Computed values

r2SCAN ΔSCF on r2SCAN+rVV10 geometries run on fluorinated (001) surface of monoclinic HfO2 with a bridging F coverage of 7.6 nm⁻², surface Hf atom (bonded to 4 O and 2 F, and to C of the adsorbate; 1.0 Å below the adsorbate-free surface's top heavy atom) beside intact adsorbed Ru(EtCp)2, surface concentration Γ = 0.95 nm⁻² (remark: its lab check passed, but had no case like this; one of several forms of this termination; the surface is metastable, as it has a lower form; its calibration, in a metal, may not carry over; less sure, as electrons probably drifted into a level that the hole pulls down; less sure for a transition metal in a compound) finished: BE(Hf 4f7/2) relative to E_vac of the surface prior to adsorption (single-line experimental calibration) = 22.55 eV
DFT (r2SCAN) run on alpha-aluminum oxide in R-3c, carbon–silicon defect pair (C_Al–Si_Al), charge -1, C1 symmetry, local vibrational mode: the highest of 5 (remark: its lab check passed, but had no case like this) finished: wave number within the harmonic approximation = 1173 cm⁻¹, harmonic LVM frequency (defect carbon as ¹³C instead of ¹²C) = 1142 cm⁻¹, harmonic frequency with the defect's ²⁸Si replaced by ³⁰Si = 1169 cm⁻¹
rev-vdW-DF2 run on atomic H on C6H6-precovered Mo(321) (1.8 C6H6/nm²), 1.67 nm² surface supercell (remark: this method missed its lab check on clean surfaces; the clean surface's cell may differ in width) finished: ΔE_ads relative to the clean surface (positive = weaker adsorption) = 0.03 eV
hybrid DFT (HSE06) run on interstitial oxygen near the interface between amorphous SiO2 and amorphous InGaZnO4 in model 2, z = 1.9 Å into a-SiO2 (z = 0 at interface 2), nearest bonded atoms 1 O at q = +1, 1 In and 1 Si at q = -2 (remark: one site in one model; includes a wider rearrangement of the stack; the defect moves or rebonds away from this site; not converged with the cell's size; this method missed its lab check) finished: effective correlation energy U (negative for negative-U behavior), charge state 0 = 0.67 eV, effective correlation energy U (negative for negative-U behavior), charge state -1 = -0.94 eV